compound & symmetry & functional & PBEsol-1/2 lowest direct band gap minus fundamental band gap [eV] \\
\hline
LiBe$_{2}$InTe$_{4}$ & I$\bar{4}$, tetragonal & PBEsol-1/2 & 0.02 \\